First-principles data

According to r2SCAN+rVV10, the reaction N-H* + VCl4 → N-VCl3* + HCl (first ligand exchange) on β-Si3N4 (0001) surface with NH2 and NH densities of 6.0 and 6.0 nm⁻², respectively (1.50 nm² simulation cell) has a zero-point correction to E_a from the adsorbed state of -0.20 eV, a zero-point vibrational energy (ZPVE) correction to the TS energy, relative to the separated reactants of -0.15 eV and a zero-point energy correction to the adsorption energy before reaction of 0.05 eV.
At the r2SCAN+rVV10 level, the etch step (*O)3Si(CH3) + HF(g) + H2O(g) → (*O)2SiF(CH3) + *OH + H2O(g) (HF breaking the Si-O back bond, with H2O as the proton's relay) on α-cristobalite SiO2(101) with a surface Si-CH3 density of 4.9 nm⁻² (lateral cell size: 1.63 nm²) shows a ZPE(TS) − ZPE(adsorbed reactant) of 0.03 eV, a zero-point vibrational energy (ZPVE) contribution to the transition state energy relative to isolated reactants of 0.20 eV, a vibrational zero-point term in the energy of co-adsorption of both unreacted molecules of 0.17 eV and a ΔZPE of reaction (isolated reactants to isolated products) of 0.13 eV.
According to r2SCAN+rVV10, the reaction InCl3(g) → InCl2* + Cl* (dissociative adsorption; the two halves go to neighbouring atoms of two dimers in one row) at whichever two nearby dimer atoms give the lowest path (bare Ge and bare Ge) on clean Ge(001)-(2×1) surface (2.56 nm² simulation cell) (remark: the saddle may be that of another motion) has a zero-point correction to E_a from the adsorbed state of -0.01 eV and a zero-point vibrational energy (ZPVE) correction to the TS energy, relative to the separated reactants of 0.02 eV.
At the r2SCAN+rVV10 level, the reaction Si-H* + InEt3 → Si-InEt2* + C2H6 (ligand exchange on a hydrogen-ended surface) on dimerized silicon (100)-(2×1) with one Si–H bond per dimer atom (computational cell spanning 1.18 nm^2) shows a ΔE_ZPE for the forward barrier from the adsorbed state of -0.03 eV, a ZPE contribution to the barrier height measured from the separated reactants of -0.03 eV, a zero-point energy correction to the adsorption energy before reaction of 0.00 eV and a ΔZPE (separated reactants → separated products) of 0.10 eV.